SrSbO2Br in P2_1/m; HSE06; average distance between Br and its 3 nearest neighbours: 3.149 Å
LiTlBr4 in C2/m; rev-vdW-DF2; average distance between Br and its 3 nearest neighbours: 2.784 Å